Simulation summary

- CoCl$_2$(10-14) slab, ligand transfer Cl* + H(Me2amd) → Me2amd* + HCl (Me2amd = N,N'-dimethylacetamidinate), which hands Me2amd to a top Co atom (originally bonded to 5 Cl), periodic surface cell, 1.49 nm² in area: HSE06-D3(BJ)//r²SCAN+rVV10 (remark: not checked against measurements) ΔE$_{ads}$ before reaction (negative if bound) -1.42 eV, final-state energy before desorption, relative to the separated reactants 0.41 eV
- β-Ga$_2$O$_3$, clean (010) surface, ordered monolayer of the alcohol C4H10O (R-OH → RO* + H*, R = butyl, H* on a surface anion), areal density 1.46 nm⁻², 1-molecule supercell: rev-vdW-DF2 (remark: this kind of calculation missed its lab check; such tilts were far too large; includes a rearrangement of the surface) chain tilt with respect to the substrate normal 75 degrees
- amorphous In-Ga mixed oxide with a molar In-to-Ga ratio of 2:1, In atom (with a share of the trapped electrons; neighbours O at 2.16, 2.25, 2.25 and 2.27 Å; nearest metal In at 2.86 Å; 1.89 Å from the defect) at an O vacancy holding one H (charge -1; as H on metal; the missing O was bonded to 3 In and 1 Ga; nearest metals In at 1.9 Å, Ga at 2.1 Å, In at 2.1 Å, In at 2.6 Å and In at 3.3 Å): HSE06 on r²SCAN geometries (remark: such values missed their lab check, which had only other elements; a learned potential made the glass; the structure isn't a minimum in HSE06; it may ionize in a larger cell; metals trap two of the electrons, and in HSE06 such forms are almost never as stable as charge +1) C_Q (e²qQ/h) of ¹¹⁵In 140 MHz, η$_Q$ 0.72
- zinc-blende SiC, Cu atom occupying a Si lattice site (Cu$_\text{Si}$), net charge: -1, unpaired electrons: 2, free-carrier scattering omitted: HSE06 (partly with r²SCAN force constants) + T-matrix and Boltzmann transport (remark: the same calculation in r2SCAN missed its lab check on dopants that give free carriers; the defect's scattering is probably a little low; leaves out scattering by the defect's spin or reorientation; may not be converged in the phonon mesh; rough, as its electronic state depends on the k-points) lattice thermal conductivity κ$_L$ (300 K, 1e17 defects/cm³) 533 W m-1 K-1, lattice component of the thermal conductivity at room temperature with 1 × 10¹⁸ defects per cm³ 486 W m-1 K-1, k$_L$ (300 K, defect conc. 1e19 cm⁻³) 341 W m-1 K-1, 300 K lattice thermal conductivity at a defect density of 1E20 cm-3 147 W m-1 K-1
- B diffusion along the coincidence interface of W(110) with N-terminated TiN(111), lattices matched 14:13 by surface cells, in-plane rotation 0.8°, TiN lattice strained to fit by 0.8% and -2.2%: r2SCAN (remark: this method missed its lab check; an idealized interface) diffusion activation energy along [-111], including any defect formation 2.90 eV, diffusion activation energy along [1-12], including any defect formation 2.90 eV, activation energy difference relative to bulk diffusion, along the easiest direction 1.20 eV, Q$_{gb}$ − Q$_v$ + E$_{seg}$ (minimum over directions, E$_{seg}$ < 0 for segregation) -0.88 eV
- ordered Hf$_{0.5}$Zr$_{0.5}$O$_2$ (space group Pc, no. 7), La–Ga complex (La$_\text{Hf}$–Ga$_\text{Hf}$), polar orthorhombic phase, Hf and Zr in alternate (001) planes, charge -1, spin 1/2, about C1 symmetry, nucleus: La with 8 O at 2.31 to 2.93 Å, part of the defect, 4.48 Å from the atom with the most spin: r²SCAN on HSE06 geometries (remark: this charge is never the stable one; the isotropic part lacks core polarization) ¹³⁹La isotropic hyperfine coupling constant 93.8 MHz, anisotropic ¹³⁹La hyperfine coupling constant b (A∥ = a + 2b) 25.0 MHz
- GaN(10-10) with one NH$_2$ on each top Ga and one H on each top N, after adsorption of 6.1 HF per nm², periodic surface cell, 0.99 nm² in area: r²SCAN+rVV10 average Bader charge, before surface modification, on surface Ga atoms that receive 2 added F 1.69 e, ⟨q$_{Bader}$⟩ after modification, surface Ga coordinated by 2 added F 1.87 e, average backbond length to N before the modification for surface Ga bound to 2 of the added F (intact backbonds only) 1.954 Å, average length of the unbroken Ga–N back bonds after surface modification, for surface Ga atoms with 2 added F attached 1.989 Å
- C1 Hf1 (space group Fm-3m, no. 225), Zr in solid solution, chemical potentials bounded by the elemental phases or spontaneous vacancy formation, competing compounds not considered: PBEsol on r²SCAN geometries (remark: the same calculation in r2SCAN missed its lab check; this route is in doubt) activation energy for Hf-vacancy-mediated diffusion at equilibrium under Hf-rich conditions, referenced to the most stable site 13.04 eV, activation energy for Hf-vacancy-mediated diffusion at equilibrium under C-rich conditions, referenced to the most stable site 11.82 eV